Computed values

* F/Ir(100) with 20.4 F atoms nm⁻² adsorbed on the originally clean surface, 1.18 nm² cell: r2SCAN+rVV10 (remark: a rebuilt layer, which a real surface needn't reach; from a provisional projection) mean F-Ir ICOHP (added F bonded to 2 Ir) -2.34 eV, mean F-Ir bond order ICOBI (added F bonded to 2 Ir) 0.26